Compound	System	Functional	Result
Sc(OH)2(H2O)-OSi(OH)3 cluster (model of a silicate of Sc) at the second transition state of aqueous Sc-O cleavage by H3PO4	3 further explicit waters, etchant at 1 mol/L, a path on which the metal first binds the new group; at this point: H transfer	ωB97M-V/SMD//B3LYP-D4	Sc–O(leaving group) Wiberg bond index 0.34; IAO-derived charge of the scandium center 1.34 e; IAO charge on the leaving O -0.96 e
the third transition state in the aqueous cleavage of the Sc-O bond of ScF2(H2O)-OSc(OH)2(H2O) (a cluster model of Sc2O3) by H2O2 (keeping its O-O bond)	3 further explicit waters, etchant at 1 mol/L, a path on which the metal first binds the new group; at this point: H transfer	ωB97M-V/SMD//B3LYP-D4	Sc–O(leaving group) Wiberg bond index 0.46; IAO-derived charge of the scandium center 1.42 e; IAO charge on the leaving O -0.82 e
first transition state in the aqueous cleavage of the Sc-O bond of Sc(OH)2(H2O)-OSi(OH)3 (a cluster model of a silicate of Sc) by HF	3 further explicit waters, etchant at 1 mol/L, a path on which the metal first binds the new group; at this point: Sc-F forms	ωB97M-V/SMD//B3LYP-D4	Sc–O(leaving group) Wiberg bond index 0.71; IAO-derived charge of the scandium center 1.41 e; IAO charge on the leaving O -0.99 e; Wiberg index for the partially formed Sc-F bond 0.08